crystal	system	functional	remark	result
an O vacancy with added 2 H near the interface of amorphous HfO2 on amorphous Al2O3	0.1 Å into the amorphous Al2O3 from interface 1	TASK	one site in one model; one charge is only metastable; the passivant doesn't stay bonded at the defect; a nearby site is lower; a lower state of another sort isn't counted; the same calculation in HSE06 missed its lab check	ε(+3/+2) − E_VBM, a-HfO2 -0.62 eV
interstitial O near the interface of amorphous HfO2 on monolayer WSe2	0.2 Å into the monolayer WSe2 from interface 1, bonded to 1 Hf + 1 Se at charge 0, bonded to 3 Hf at charge -2	HSE06+D3(BJ)	one site in one model; one charge is only metastable; the defect moves or rebonds away from this site; its depth differs with its charge; this method missed its lab check	ε(-1/-2) − E_VBM, a-HfO2 1.15 eV; trap depth below the conduction band of amorphous HfO2, -1/-2 transition 4.41 eV
As vacancy near the HfO2/Ga-terminated GaAs(001) interface	depth 4.7 Å into GaAs from interface 1 (top cation-terminated GaAs(001)/HfO2 interface), bonded to 4 Ga	HSE	one site in one model; one charge is only metastable; this method missed its lab check	ε(+3/+1) − E_VBM, a-HfO2 1.97 eV; trap depth below the conduction band of amorphous HfO2, +3/+1 transition 3.58 eV; Et − Ev (+2/+1), GaAs -0.35 eV; Ec − E(+2/+1), GaAs 1.60 eV; ε(+2/+1) − E_VBM, a-HfO2 1.81 eV; trap depth below the conduction band of amorphous HfO2, +2/+1 transition 3.74 eV
missing O atom with Cl added, near the boundary of amorphous HfO2 on amorphous SiO2	distance from interface 1 into the amorphous HfO2: 5.5 Å	HISS	one site in one model; a metastable level in HSE06; includes a wider rearrangement of the stack; the same calculation in HSE06 missed its lab check	ε(+3/+2) − E_VBM, a-HfO2 1.62 eV
N_O near the a-HfO2/a-InGaZn4O7 interface	0.8 Å from interface 2 in a-InGaZn4O7, coordinated by 1 Hf, 1 In and 2 Zn	HSE	one site in one model; a metastable level; the glass itself may hold the carrier; includes a wider rearrangement of the stack; not converged with the cell's size; this method missed its lab check	ε(+2/+1) − E_VBM, a-HfO2 2.35 eV; trap depth below the conduction band of amorphous HfO2, +2/+1 transition 3.20 eV